We ran DFT-r2SCAN on SrZnOSe (Cmc2₁, orthorhombic) (remark: signs depend on the cell's orientation) and found that its electronic part of the linear electro-optic coefficient r33 is -0.61 pm/V, its electronic part of the linear electro-optic coefficient r23 is 0.05 pm/V, its electronic part of the linear electro-optic coefficient r51 is 0.37 pm/V, its electronic part of the linear electro-optic coefficient r13 is 0.31 pm/V and its electronic part of the linear electro-optic coefficient r42 is 0.05 pm/V.